First-principles data

Crystal  Space group  System  Method  Remark  Result
Ti₃Pt₃Ge₂Si  P3m1  (0001) plane strained biaxially by +1%  GGA-PBE  -  theoretical smallest direct gap 1.307 eV
TaNb₄VN₆  P6̄  -1% axial strain in the [11̄00] direction  r²SCAN  -  lattice constant a 5.145 Å; lattice constant c 5.739 Å; density 8.620 g/cm³; mean distance to the nearest neighbour 2.067 Å; shortest distance from Nb to its first shell of neighbours 2.029 Å; longest distance from Nb to its first shell of neighbours 2.149 Å
ordered Sn₀.₅Ge₀.₅O₂  Cmmm  (001) plane strained biaxially by +2%  SevenNet-l3i5 (machine-learned potential)  -  lowest optical phonon at the zone centre (negative if imaginary) 135.6 cm⁻¹
CdAl₂Se₂Te₂  P1  -  HSE06@PBE  -  theoretical band gap 1.2 eV
rock-salt InP  Fm-3m  -  GGA-PBE  doubtful  mean Fermi velocity 7.095 10⁵ m/s
2H-tungsten(IV) telluride  -  uniaxial strain ∥ [11̄00]: +1.5%, transverse dimensions constant  HSE06@PBE  -  theoretical smallest direct gap 1.339 eV
ordered Hf₀.₂Zr₀.₈O₂  I4/mmm  (001) plane strained biaxially by -2.25%  SCAN  -  mean electron mass 0.74 electron masses
In₄NPAs₂  R3m  -  r²SCAN  -  density 5.567 g/cm³; mean distance to the nearest neighbour 2.442 Å; lattice constant a 4.091 Å; lattice constant c 40.38 Å; mean distance from the In site to its first shell of neighbours 2.502 Å
Sn₂Si  P3m1  -  GGA-PBE  -  volume 31 Å³ per atom
ordered HgS₀.₂Te₀.₈  R3m  -  Stillinger-Weber (force field)  -  volume 32 Å³ per atom
TiMoN₂  P6₃/mmc  -  LDA  -  density of states within about 0.2 eV of the Fermi level 0.594 states/eV per atom
InAuO  Cmme  (100) plane strained biaxially by -3%, remaining dimensions unchanged  GGA-PBE  -  density of states within about 0.2 eV of the Fermi level 0.104 states/eV per atom
Y2ScAlN4  R-3m  -  LDA  -  volume 12 Å³ per atom
corundum-type gallia  -  uniaxial strain ∥ [0001]: +2%, transverse dimensions constant  GLLB-SC  -  hole mass (harmonic mean over directions) 1.503 m_e
WMoS3Se  P3m1  +3% biaxial strain in the (0001) plane  GFN1-xTB (tight binding)  -  volume 19 Å³ per atom
AgGaC  F4̄3m  -  GGA-PBEsol  -  mean distance to the nearest neighbour 2.364 Å; lattice constant a 5.460 Å; mean distance from the Ag site to its 4 nearest neighbours 2.364 Å
MoVTe₄  P6̄m2  (0001) plane strained biaxially by -1.5%  rev-vdW-DF2  -  strain normal to the (0001) plane 1.236 %
InGaAl₃Sb₅  Imm2  -  GGA-PBEsol  -  energy of formation -0.1 eV per atom
disodium carbonate  C2/m  -  mBJ  -  mean electron mass 3.44 electron masses
Li4BaN2  I41/amd  -0.5% biaxial strain in the (110) plane  PET-OMat-S (machine-learned potential)  -  volume 15 Å³ per atom
GaAlAsSb  P3m1  +1.6% uniaxial strain along [0001]  LDA  without LO-TO splitting  top optical phonon 328 cm⁻¹
titanium orthosilicate  Pnc2  (001) plane strained biaxially by -1%  r²SCAN  -  theoretical smallest direct gap 3.192 eV
ZnTlScO4  R3m  -  SevenNet-l3i5+D3(BJ) (machine-learned potential)  -  shear modulus (Hill average) 41.23 GPa; Young's modulus (Hill average) 112.2 GPa; elastic constant C11 205.9 GPa; elastic constant C12 131.9 GPa; elastic constant C13 88.54 GPa; elastic constant C33 191.4 GPa
FeCoPtNi  Pmmm  -  GGA-PBE  without LO-TO splitting  top optical phonon 236 cm⁻¹